{"formula": "H/Ru(10-10) (single adatom)", "xc": "transition-state theory on PBEsol", "remark": "the same calculation in r2SCAN+rVV10 missed its lab check on barriers", "Γ_hop per path in the easiest direction at 25 °C [s⁻¹]": 8.5e+10, "Γ_hop per path in the easiest direction at 100 °C [s⁻¹]": 2.3e+11}
{"formula": "one Mo atom coadsorbed with 0.25 monolayer of N on Rh(111)", "xc": "transition-state theory on PBEsol", "remark": "not checked against measurements; the search for paths was incomplete; the added element's arrangement is assumed", "Γ_hop per path in the easiest direction at 25 °C [s⁻¹]": 8.1e-06, "Γ_hop per path in the easiest direction at 100 °C [s⁻¹]": 0.032, "Γ_hop per path in the easiest direction at 250 °C [s⁻¹]": 410, "Γ_hop per path in the easiest direction at 400 °C [s⁻¹]": 77000}